We ran PET-OMat-S (machine-learned potential) on a neutral Al antisite on the Co site (Al$_{Co}$) in MoCo$_{2}$Al (#225) (32-atom supercell, elemental reference states) and found that its formation energy E$_{f}$ is 0.71 eV.
When PbBiO2F (P21/m) is calculated with DFT-LDA (remark: doubtful), the reciprocal of the direction-averaged inverse hole effective mass is 1.900 m_0.
We ran r²SCAN on La$_{4}$NiPdN$_{4}$ (#65) and found that its transverse sound velocity v$_{t}$ of the polycrystalline aggregate is 2.699 km s⁻¹ and its Debye temperature derived from elastic moduli is 346.0 K.
When Ta5NbIn2 (I4/mmm) is calculated with DFT-LDA, the density of states within about 0.4 eV of the Fermi energy is 0.600 states/eV per atom.
When Fe substituting for Ni (Fe$_{Ni}$) in NiC$_{2}$N$_{2}$S$_{2}$ (#12) (sublattice concentration 1/4) is calculated with DFT-LDA (remark: doubtful: the moment doesn't fit the electron count, so bands are partly filled on this k-mesh), the total spin magnetic moment of the cell is 5.774 Bohr magnetons and the maximum local spin moment is 1.178 Bohr magnetons.
When BaSn$_{2}$O$_{3}$ (#74) is calculated with MS-B86bl, the conduction-band effective mass is 0.25 m_0.
We ran GGA-PBEsol on neutral Li_i in RaSnF6 (R-3, no. 148) (periodic cell with 24 atoms) and found that its total spin magnetic moment of the cell is 0.926 Bohr magnetons and its maximum local spin moment is 0.215 Bohr magnetons.
We ran GGA-PBEsol on C substituting for P in Ba5Bi2P (P-1) (1 in 4) and found that its substitution energy is 4.31 eV.
When Co substituting for Os in alpha-OsP4 (P21/c) (1 in 6) is calculated with r²SCAN (remark: doubtful: the moment doesn't fit the electron count, so bands are partly filled on this k-mesh), the calculated electronic gap between occupied and empty levels is 0.000 eV.
We ran HISS on a neutral interstitial H atom (H$_{i}$) in Zr$_{2}$VS$_{4}$Te$_{2}$ (#8) (supercell of 27 atoms) and found that its total spin magnetic moment of the cell is 5.006 Bohr magnetons and its maximum local spin moment is 1.892 Bohr magnetons.
When TiPtCuAl (#216) is calculated with GGA-PBEsol, the bulk modulus is 180 GPa.
When Co substituting for Ir (Co$_{Ir}$) (site 2 of 2) in RuIr$_{3}$ (#139) (sublattice concentration 1/24) is calculated with r²SCAN, the cell parameter a is 3.819 Å, the c is 7.642 Å, the average distance from the dopant site to its 12 nearest neighbors is 2.690 Å and the atomic volume change ΔΩ/Ω$_{0}$ is -0.576 %.
We ran r²SCAN on Ta$_{2}$RuAl$_{3}$ (10$\bar{1}$0) (#194) (4.4-Å-thick slab) and found that its surface energy per unit area is 2.12 J m-2.
When Ca$_{3}$Pd$_{2}$In$_{3}$Ge (10$\bar{1}$0) (#189) (19.7-Å-thick slab) is calculated with HSE, the calculated energy band gap is 0.00 eV.
When USAs (#129) is calculated with GGA-PBEsol, the density of states within about 0.4 eV of the Fermi energy is 1.599 states/eV per atom, the spin polarization near E$_{F}$ is 69.03 % and the maximum local spin moment is 1.870 Bohr magnetons. In the lab, it shows an ordered moment of 1.2 μB (ZrSiS type, for U).
When an atomically thin sheet of Hf$_{2}$PtSe$_{4}$Te$_{2}$ is calculated with WC (remark: doubtful), the ionization potential is 4.90 eV.
We ran DFT-LDA on Co substituting for Cu (Co$_{Cu}$) (5-fold site) in CaCu$_{2}$As$_{2}$ (#67) (sublattice concentration 1/12) (remark: doubtful: it includes the strain energy of another functional's geometry) and found that its substitution energy is -0.32 eV.
We ran r²SCAN on a neutral In interstitial (In$_{i}$) in In$_{2}$S (#166) (24-atom supercell, In-rich conditions) (remark: doubtful: it includes the strain energy of another functional's geometry) and found that its formation energy E$_{f}$ is 1.01 eV.
When the (110) surface of Li4UO5 (I4/m) (9.5 Å film) is calculated with r²SCAN, the calculated energy band gap is 2.40 eV.
We ran r²SCAN on the (100) surface of Ti3Sn2N5 (C2/m) (20.0 Å film) and found that its density of states within about 0.2 eV of the Fermi energy is 0.212 states/eV per atom.
We ran BEEF-vdW on Zr substituting for Ti (Zr$_{Ti}$) in TiTaGe (#157) (sublattice concentration 1/9) and found that its density of states within about 0.4 eV of the Fermi energy is 0.785 states/eV per atom.
When Zr$_{2}$O (#58) is calculated with r²SCAN, the cell parameter a is 5.165 Å, the b lattice parameter is 5.739 Å, the c is 3.215 Å, the density is 6.916 g/cc, the average nearest-neighbor distance ⟨d$_{NN}$⟩ is 2.288 Å and the average distance between Zr and its 3 nearest neighbours is 2.294 Å.
When Ti$_{4}$Fe$_{5}$Ga (101) (#123) (8.6-Å-thick slab) is calculated with GGA-PBEsol, the surface energy per unit area is 3.04 J m-2.
When a neutral vacancy on the Hf sublattice (V$_{Hf}$) in Hf$_{4}$NbN$_{5}$ (#87) (supercell of 30 atoms) is calculated with MN15-L, the density of states within about 0.4 eV of the Fermi energy is 0.253 states/eV per atom.
We ran DFT-LDA on ScGe$_{2}$ (100) (#63) (5.8-Å-thick slab) and found that its density of states within about 0.2 eV of the Fermi energy is 0.790 states/eV per atom.
When Mg2LaPt2 (P2/m) is calculated with r²SCAN+SOC, the density of states within about 0.4 eV of the Fermi energy is 0.501 states/eV per atom.
When Sc substituting for Nb (Sc$_{Nb}$) (site 2 of 2) in alpha-Nb$_{2}$C (#62) (sublattice concentration 1/16) is calculated with r²SCAN+SOC, the substitution energy is 0.54 eV.
We ran DFT-LDA on Zr$_{3}$C (11$\bar{2}$0) (#166) (8.1-Å-thick slab) and found that its work function φ is 3.44 eV.
When FeCo$_{4}$ (0001) (#164) (20.2-Å-thick slab) is calculated with PBEsol+DMFT, the maximum dynamically screened moment of a d shell in the paramagnetic state is 1.170 Bohr magnetons, the maximum instantaneous local moment of a d shell is 2.142 Bohr magnetons and the quasi-particle mass in units of the bare band mass is 2.200.
When RuFeIrSi (#216) is calculated with r²SCAN, the density of states within about 0.4 eV of the Fermi energy is 0.563 states/eV per atom, the spin polarization near E$_{F}$ is -54.99 % and the maximum local spin moment is 3.240 Bohr magnetons.
When Ti$_{3}$ZnN (#166) is calculated with r²SCAN, the volume per atom is 13.6 A^3/atom.
When a neutral vacancy on the O sublattice (V$_{O}$) (site 7 of 8) in HfSn$_{2}$GeO$_{8}$ (#8) (supercell of 36 atoms) is calculated with HSE, the calculated maximum bandgap in the neighbourhood of the Fermi energy is 2.452 eV and the calculated electronic gap between occupied and empty levels is 2.452 eV.